Computed values

Compound  Symmetry  Method  Remark  Result
Ca2MnO3  P-3m1  PBEsol0  -  computed electronic band gap 4.1 eV
tetragonal CaMgRh2N2  No. 123  SevenNet-l3i5 (machine-learned potential)  doubtful: the cell and its end members may not have kept one structure  energy relative to the composition-weighted average of CaRhN and MgRhN in their P4/mmm forms 95.46 meV atom⁻¹